According to r2SCAN meta-GGA, chlorine diffusing interstitially in orthorhombic ZrSi<sub>2</sub> in #63 (in its equilibrium configuration Cl kicks out a host Si atom and occupies its site) (remark: not checked against measurements; reaching this path from the most stable site may cost more) has a diffusion barrier along [100] without ZPE correction of 1.14 eV and a ZPE-corrected diffusion barrier along [100] of 1.13 eV.

At the r2SCAN meta-GGA level, C<sub>As</sub>–Vac<sub>As</sub> in zinc-blende GaAs in #216 (M<sub>tot</sub> = 1 μ_B at q = -1, M<sub>tot</sub> = 0 μ_B at q = -2) (remark: one charge is never the lowest (negative U); the pair isn't bound at some charges; this method missed its lab check) shows an ε(-/2-) − E<sub>v</sub> of 0.93 eV and an E<sub>c</sub> − ε(-/2-) of 0.03 eV.